## Zn0.65In0.22W0.07Si0.06O1.31 glass
r2SCAN results
remark: a learned potential made the glass
static relative permittivity ε_r: 14.747

## amorphous B75Si25 at 2.494 g/cm³
r²SCAN+rVV10 results
remark: a learned potential made the glass
Young's modulus: 258.118 GPa
mean coordination number: 5.493
average distance between bonded atoms: 1.906 Å
formation energy E_f: 0.254 eV/atom
hydrostatic stress (compression positive): -0.774 GPa